{"compound": "monoclinic CuAl", "space_group": "#12", "system": "chlorine atoms randomly occupying copper lattice sites, 6.0 per 100 lattice sites, or 12% of the Cu sites", "method": "DFT-PBEsol", "remark": "the lattice partly rebuilt itself on relaxing", "shortest Cl–Cl distance [angstrom]": 2.80, "closest Cl···Cu contact [angstrom]": 2.26, "closest Cl···Al contact [angstrom]": 2.21, "shortest Cu–Cu distance [angstrom]": 2.39, "closest Cu···Al contact [angstrom]": 2.28, "shortest Al–Al distance [angstrom]": 2.57}